Task: estimate the rSCAN result for the (010) facet of PtGe₂ (space group Pnnm) (slab thickness = 15.7 Å) (remark: doubtful: it includes the strain energy of another functional's geometry).
Answer: surface energy 1.11 J/m²

Task: estimate the PET-OMAD-S (machine-learned potential) result for the (11-20) surface of InGaPSb (space group P3m1) (8.4 Å film).
Answer: surface energy 0.28 J/m²

Q: What does PET-OMat-S (machine-learned potential) give for the (101̄0) facet of ZrTaN₂ (space group P3̄m1) (slab thickness = 10.4 Å)?
A: The surface energy is 1.37 J/m².

Q: What does PBE give for the (010) facet of HfZrTiN₃ (space group Imm2) (slab thickness = 9.0 Å)?
A: The surface energy is 1.36 J/m².

Task: estimate the LDA result for the (110) surface of zinc-blende GaSb (space group F-43m) (4.3 Å film).
Answer: surface energy 0.54 J/m²

Q: What does LAK give for the (010) facet of PbCd₄S₅ (space group C2/m) (slab thickness = 7.8 Å) (remark: doubtful: it includes the strain energy of another functional's geometry)?
A: The surface energy is 0.52 J/m².

Task: estimate the r2SCAN+D4 result for the (112̄0) facet of CaIn₂P₂ (space group P6₃/mmc) (slab thickness = 6.0 Å) (remark: doubtful: it includes the strain energy of another functional's geometry).
Answer: surface energy 1.05 J/m²

Q: What does WC give for the (010) facet of IrNiGaBi (space group Pmn2₁) (slab thickness = 10.5 Å) (remark: doubtful: it includes the strain energy of another functional's geometry)?
A: The surface energy is 1.50 J/m².

Q: What does PET-OMat-S (machine-learned potential) give for the (100) facet of tetragonal YOF (space group P4/nmm) (slab thickness = 3.8 Å)?
A: The surface energy is 0.79 J/m².

Task: estimate the PET-OMat-S (machine-learned potential) result for the (11-20) surface of WMoN2 (space group P3m1) (4.3 Å film).
Answer: surface energy 1.33 J/m²

Q: What does r2SCAN give for the (100) facet of TlSe-type TlInS₂ (space group I4/mcm) (slab thickness = 11.6 Å)?
A: The surface energy is 0.22 J/m².

Task: estimate the PBEsol+D3 result for the (112̄0) facet of CdZn₂SSe₂ (space group P3m1) (slab thickness = 6.0 Å) (remark: doubtful: it includes the strain energy of another functional's geometry).
Answer: surface energy 0.72 J/m²

Q: What does PBEsol give for the (112̄0) facet of Ti₂Pt₂GeSi (space group R3m) (slab thickness = 6.2 Å)?
A: The surface energy is 2.23 J/m².

Q: What does EAM (force field) give for the (110) facet of TaCo₂Ag (space group Fm3̄m) (slab thickness = 8.5 Å)?
A: The surface energy is 1.59 J/m².

Task: estimate the MACE-MPA-0 (machine-learned potential) result for the (0001) facet of Mn₃Pt (space group P6₃/mmc) (slab thickness = 7.9 Å).
Answer: surface energy 1.64 J/m²

Q: What does PET-MAD-S 1.6 (machine-learned potential) give for the (010) facet of W₃GeSi₅ (space group Cm) (slab thickness = 9.1 Å)?
A: The surface energy is 2.08 J/m².

Q: What does PBEsol give for the (110) surface of RuIr (space group P4/mmm) (9.5 Å film)?
A: The surface energy is 3.54 J/m².

Task: estimate the PBE result for the (112̄0) facet of CdHgSe₂ (space group P3m1) (slab thickness = 6.6 Å).
Answer: surface energy 0.18 J/m²

Q: What does SCAN give for the (112̄0) facet of LaYS₃ (space group P3m1) (slab thickness = 9.0 Å) (remark: doubtful: it includes the strain energy of another functional's geometry)?
A: The surface energy is 0.65 J/m².

Q: What does LDA give for the (100) facet of TiSi (space group Cmmm) (slab thickness = 7.3 Å) (remark: doubtful: it includes the strain energy of another functional's geometry)?
A: The surface energy is 1.96 J/m².

Q: What does SevenNet-l3i5 (machine-learned potential) give for the (112̄0) facet of Hg₃SSeTe (space group P3m1) (slab thickness = 6.7 Å)?
A: The surface energy is 0.11 J/m².

Q: What does PBEsol give for the (112̄0) facet of CdSnS₃ (space group R3̄) (slab thickness = 13.2 Å) (remark: doubtful: it includes the strain energy of another functional's geometry)?
A: The surface energy is 0.50 J/m².

Task: estimate the PET-OMat-S (machine-learned potential) result for the (112̄0) facet of CdZnSe₂ (space group R3m) (slab thickness = 8.3 Å).
Answer: surface energy 0.24 J/m²

Q: What does RPBE give for the (0001) surface of CoIr2 (space group P-3m1) (6.4 Å film) (remark: doubtful: it includes the strain energy of another functional's geometry)?
A: The surface energy is 1.58 J/m².